Computed values

* α-cristobalite SiO₂(101) with a single-silanol surface concentration of 4.9 × 10¹⁴ cm⁻², reaction Al-O-H* + Sn(NMe2)4 → Al-O-Sn(NMe2)3* + HNMe2 (next cycle's ligand exchange; following O-H* + AlMe3 → O-AlMe2* + CH4 and then O-AlMe2* + H2O → O-AlMe(OH)* + CH4 and then O-AlMe(OH)* + H2O → O-Al(OH)2* + CH4; the grafted Al is bonded to one O and one OH of the surface), computational cell spanning 1.63 nm^2: RPBE//r2SCAN+rVV10 (remark: r2SCAN+rVV10 missed its lab check on barriers; a barrierless path may exist; a lower path may exist; the starting surface has a lower form) intrinsic activation energy (adsorbed state to transition state) 0.30 eV, barrier height measured from the separated reactants 0.25 eV, reverse barrier from the adsorbed products 0.47 eV, overall energy barrier including desorption (largest rise from any state to a subsequent one) 0.30 eV
* (0001) face of β-Si₃N₄ bearing 6.0 NH₂ and 6.0 NH per 100 Å², reaction N-Ta(NMe2)4* + NH3 + NH3 → N-Ta(NH2)(NMe2)3* + HNMe2 + NH3 (co-reactant's ligand exchange; following N-H* + Ta(NMe2)5 → N-Ta(NMe2)4* + HNMe2; the grafted Ta is bonded to one NH of the surface), computational cell spanning 1.50 nm^2: HSE06-D3(BJ)//r2SCAN+rVV10 with a ωB97M-V cluster correction (remark: r2SCAN+rVV10 missed its lab check on barriers) intrinsic activation energy (adsorbed state to transition state) 0.98 eV, barrier height measured from the separated reactants 0.55 eV, reverse barrier from the adsorbed products 1.31 eV, overall energy barrier including desorption (largest rise from any state to a subsequent one) 0.98 eV
* Ge(111), with one H on each top Ge atom, etch step (*Ge)3GeCl + H2O(g) → (*Ge)2GeCl(OH) + *GeH (H2O breaking the Ge-Ge back bond), 1.25 nm² cell: ωB97M-V//r2SCAN+rVV10 (remark: r2SCAN+rVV10 missed its lab check on barriers) barrier height measured from the adsorbed state 2.36 eV, ETS − E_separated reactants 2.15 eV, barrier height for the reverse reaction 1.34 eV